Computed values

zircon (ZrSiO₄), diffusion of the S_O-V_O complex, path: the lowest for long-range travel, charge +2 by hybrid DFT (HSE06) (remark: not checked against measurements) -> lowest principal component of the activation elastic dipole tensor, transition state minus the orientation average of the ground state (positive if the crystal expands) -7.9 eV, ΔP2 (ΔP1 ≤ ΔP2 ≤ ΔP3), principal values of the saddle-point elastic dipole minus the orientation-averaged ground-state dipole, positive = expansive 12.6 eV, largest eigenvalue of ΔPij = Pij(saddle) − ⟨Pij(ground state)⟩ averaged over orientations (positive for lattice expansion) 19.9 eV